DFT results

[DFT (r2SCAN)] Er5Ga3 contact to InGaP2(001): interface energy = -2.15 J/m²
[DFT (r2SCAN)] PtZn contact to AlN(0001): interface energy = 1.83 J/m²
[DFT (r2SCAN)] Hf4CuSi4 contact to β-Ga2O3(001): interface energy = -1.53 J/m²
[DFT (r2SCAN)] Ti5Si3 on Si(111), with segregated Mg: interface energy = 0.94 J/m²